Task: estimate the PBE result for the ZnGeN2(11-20) surface in R3m (t_film = 4.8 Å).
Answer: CBM depth below vacuum 5.0 eV

Task: estimate the r2SCAN result for the (010) surface of CoNiB in Ima2 (4.9 Å film).
Answer: magnetization M 0.5 μB per atom

Task: estimate the PBE result for normal spinel Al2MgO4.
Answer: ρ 3.471 g/cm3, mean NN distance 1.941 Å, length of lattice vector a 8.166 Å and average distance d_avg from Mg to the 4 nearest atoms 1.959 Å
As measured, it has a density of 3.58 g/cm³ (293 K) and a = 8.09 Å.

Task: estimate the PBEsol result for the fcc Ag(001) surface (t_film = 12.2 Å).
Answer: mean NN distance 2.846 Å, z_max − z_min of the slab's atomic positions 10.06 Å and separation of the closest pair of atoms 2.837 Å

Q: What does PBE give for the Ni2Ga3(0001) surface in P-3m1 (t_film = 14.8 Å)?
A: The surface energy is 1.4 J/m2.

Task: estimate the PBEsol result for the LaCuOSe(100) surface in P4/nmm (t_film = 4.1 Å).
Answer: CBM depth below vacuum 2.9 eV

Task: estimate the SevenNet-0 (machine-learned potential) result for the ordered NiSe0.5S0.5(11-20) surface in P-6m2 (t_film = 3.6 Å).
Answer: surface energy 0.0 J/m2

Q: What does r2SCAN give for the (10-10) surface of Mg2Cu3Si in P63/mmc (4.3 Å film)?
A: The mean NN distance is 2.522 Å, the z_max − z_min of the slab's atomic positions is 2.862 Å and the separation of the closest pair of atoms is 2.385 Å.

Task: estimate the PBEsol result for a sheet of BiSb3Te6.
Answer: CBM depth below vacuum 4.3 eV

Q: What does PBEsol give for Zr4Al2CN in P-3m1?
A: The length of lattice vector a is 3.261 Å and the cell length c is 14.34 Å.

Task: estimate the WC result for Hf_Ti in hcp Ti (1-in-36 doping, with +1.6% equibiaxial strain parallel to (0001)).
Answer: N(E) within ~0.4 eV of EF 1.207 states/eV per atom

Task: estimate the revPBE result for a neutral Li vacancy (14-fold site) in LiH2N in C2 (32-atom cell, from the pure elements).
Answer: E_form 3.1 eV

Task: estimate the PBE result for TaNbN in P4/nmm.
Answer: length of lattice vector a 3.150 Å, cell length c 7.987 Å, ρ 12.06 g/cm3, mean NN distance 2.228 Å and separation of the closest pair of atoms 2.228 Å

Q: What does vdW-DF-cx give for the ZrTiCS(11-20) surface in R3m (t_film = 8.4 Å)?
A: The vacuum work function is 3.2 eV.

Q: What does PBE0 give for WMoS3Te in P3m1?
A: The theoretical widest DOS gap near the Fermi level EF is 1.640 eV and the theoretical electronic gap between occupied and empty levels is 1.640 eV.

Task: estimate the TPSS result for S_Sb in InAlNSb in R3m (1 in every 7 substituted) (remark: doubtful: it includes the strain energy of another functional's geometry).
Answer: substitution energy E_sub -2.1 eV

Task: estimate the LDA result for the (100) surface of MgBi2O6 in P42/mnm (9.7 Å film).
Answer: valence band maximum below the vacuum level 8.0 eV

Q: What does PBEsol give for V_Al[0] (next to 11 Al and 1 Ni) in NiAl7 in P-1 (Ni-rich limit, 32-atom supercell)?
A: The E_form is 0.5 eV.

Q: What does PBE give for the MgCdZnO3(11-20) surface in P3m1 (t_film = 6.7 Å)?
A: The CBM depth below vacuum is 4.3 eV.

Q: What does PBE give for HfTiVN3 in Imm2?
A: The cell volume per atom is 10 Å³ per atom.

Task: estimate the PBEsol result for MnFeCo3Ni3 in R-3m.
Answer: length of lattice vector a 4.927 Å and cell length c 12.18 Å

Task: estimate the PBE+D3(BJ) result for Al2NP in C222 ((110) biaxial strain ε∥ = +0.8%, ordered-cell indexing) (remark: doubtful).
Answer: N(E) within ~0.4 eV of EF 0.081 states/eV per atom

Task: estimate the PBEsol result for the LuNi4P2(001) surface in P42/mnm (t_film = 8.9 Å).
Answer: vacuum work function 4.4 eV

Task: estimate the rev-vdW-DF2 result for a two-dimensional (2D) nanosheet of BN in P-6m2 (3 ML).
Answer: CBM depth below vacuum 1.6 eV
When BN (cubic, F-43m) is measured, the electron affinity is -0.3 eV.